Simulation summary

* Tl$_{5}$LaTe$_{4}$(010) surface [C2/m], 4.6 Å film: r2SCAN surface energy 0.3 J/m^2
* In2Al4P3As3 [P3m1], Ge substituting for In (next to 3 As and 1 P), 1 in 8: PET-OMat-S (machine-learned potential) substitutional energy 0.5 eV
* GaY$_{6}$As$_{2}$Se$_{3}$ [C2/m], neutral Ga self-interstitial (Ga$_{i}$), 36-atom cell: HSE06 DOS within ~0.4 eV of E$_{F}$ 0.272 states/eV per atom
* AlSr$_{2}$O$_{4}$(100) surface [I4/mmm], 9.4 Å film: BLYP DOS within ~0.2 eV of E$_{F}$ 0.932 states/eV per atom
* AuLaSi [P6$_{3}$mc], neutral Au-on-Si antisite defect (Au$_{Si}$), 24-atom cell, from the pure elements: PBEsol E$_{form}$ 0.6 eV
* beta-MoGe$_{2}$, vanadium dopant on a Mo site, 1 in 9: r2SCAN substitutional energy 0.0 eV
* Ni$_{2}$Si$_{3}$ [P6$_{3}$/mmc], Co dopant on a Ni site (Co$_{Ni}$), 1 in 12: r2SCAN unit cell dimension a 3.649 Å, lattice constant c 11.10 Å, average bond length at the dopant site (8 nearest neighbors) 2.320 Å, per-atom volume change ΔV/V$_{0}$ -0.193 %
* BaH$_{4}$O$_{2}$Br$_{2}$ [C2/c], S dopant on an O site (S$_{O}$), 1 in 16: HSE06 unit cell dimension a 10.58 Å, b-axis length 7.252 Å, lattice constant c 8.533 Å, average bond length at the dopant site (2 nearest neighbors) 1.354 Å, per-atom volume change ΔV/V$_{0}$ 2.116 %
* Ti$_{2}$Al$_{2}$BaO$_{8}$ [P$\bar{3}$]: AM05 theoretical maximum gap around the Fermi energy 4.768 eV, theoretical energy of the lowest unoccupied state relative to the highest occupied state 4.768 eV
* Ag$_{5}$Pt$_{7}$ [Pmm2], neutral vacant Pt site (Va$_{Pt}$) (site 2 of 5), 36-atom cell: OFR2 DOS within ~0.4 eV of E$_{F}$ 0.727 states/eV per atom
* Ag5BiTe6 [C2/m], neutral Ag-on-Te antisite (site 2 of 2), 36-atom cell: rMS-RPBEl DOS within ~0.4 eV of E$_{F}$ 0.469 states/eV per atom
* NbRbCl$_{6}$ [R$\bar{3}$]: HSE06 theoretical minimum vertical band gap 3.593 eV
* Fe$_{6}$MgP$_{4}$ [P$\bar{6}$m2], neutral vacant Fe site (Va$_{Fe}$) (4-fold site), 33-atom cell: PBEsol (remark: doubtful: the average over energy may be far from the value at the Fermi level itself, and can even change the other way) DOS within ~0.4 eV of E$_{F}$ 0.991 states/eV per atom
* Mg2La3In [P4/mmm], (110) surface, 8.3 Å film: HISS theoretical energy gap 0.0 eV
* MgLiN [F$\bar{4}$3m], neutral vacant Li site (Va$_{Li}$), 48-atom cell, from the pure elements: mBEEF E$_{form}$ 2.2 eV
* SnCa$_{2}$O$_{4}$(100) surface [Pbam], 5.7 Å film: SG4 theoretical minimum vertical band gap 1.735 eV [measured: bulk SnCa2O4 (Pbam): band gap 5.05 eV]
* InZnLa$_{2}$ [P4/mmm]: HSE06 theoretical energy gap 0.0 eV
* VFeGa, (110) film, about 10 Å thick, with In for the outermost Ga: r2SCAN (remark: doubtful) DOS within ~0.2 eV of E$_{F}$ 0.547 states/eV per atom, spin polarisation near the Fermi level -0.85 %, highest spin magnetic moment among all atomic sites 2.256 Bohr magnetons
* CuRu$_{2}$Nb [P4/mmm], Au dopant on a Ru site (Au$_{Ru}$), 1 in 16: r2SCAN unit cell dimension a 3.949 Å, lattice constant c 3.619 Å, average bond length at the dopant site (12 nearest neighbors) 2.764 Å, per-atom volume change ΔV/V$_{0}$ 0.839 %
* Ni$_{3}$Co$_{2}$(110) surface [I4/mmm], 3.4 Å film: PBEsol+DMFT theoretical energy gap 0.0 eV
* SnRhZrLi [F$\bar{4}$3m], neutral vacant Sn site (Va$_{Sn}$), 32-atom cell, from the pure elements: r2SCAN+D3(BJ) E$_{form}$ 5.2 eV
* ordered W$_{0.625}$Mo$_{0.375}$ [R32]: r2SCAN theoretical energy gap 0.0 eV
* AlHf$_{4}$C$_{2}$Se(11$\bar{2}$0) surface [P$\bar{6}$m2], 8.3 Å film: r2SCAN mean nearest-neighbour distance 2.322 Å, film thickness measured between the outermost atomic centers 7.703 Å, closest atom–atom distance 2.164 Å
* ordered Ba$_{0.5}$Sr$_{0.5}$Mg$_{2}$ [F$\bar{4}$3m], neutral Sr self-interstitial (Sr$_{i}$), 24-atom cell, from the pure elements: LAK (remark: doubtful: it includes the strain energy of another functional's geometry) E$_{form}$ 2.5 eV
* SrNi2F6 [P-31m], (11-20) surface, 10.4 Å film: HSE06 surface energy 0.6 J/m^2
* γ-AlTi [P4/mmm], Si dopant on a Ti site (Si$_{Ti}$), 1 in 16: PBEsol DOS within ~0.4 eV of E$_{F}$ 0.800 states/eV per atom
* Pt$_{9}$HfSc$_{2}$ [P4/mmm], neutral vacant Sc site (Va$_{Sc}$), 24-atom cell, from the pure elements: PET-MAD-S 1.6 (machine-learned potential) E$_{form}$ 5.1 eV
* Co$_{3}$Ti$_{2}$Ge(10$\bar{1}$0) surface [P6$_{3}$/mmc], 4.2 Å film: PBEsol DOS within ~0.2 eV of E$_{F}$ 1.184 states/eV per atom
* ordered Cd$_{0.25}$Hg$_{0.5}$Zn$_{0.25}$S(100) surface [I$\bar{4}$2m], 14.3 Å film: mBEEF ionisation energy 6.7 eV
* NbScGe(001) surface [P4/nmm], 22.1 Å film: SCAN+rVV10 workfunction 2.7 eV
* cubic CaZrF6 [Fm-3m], (001) surface, 12.8 Å film: PET-OMAD-S+D3(BJ) (machine-learned potential) surface energy 0.4 J/m^2
* Co2ZrSi2 [I4/mmm], Be substituting for Co, 1 in 10: HSEsol DOS within ~0.4 eV of E$_{F}$ 0.310 states/eV per atom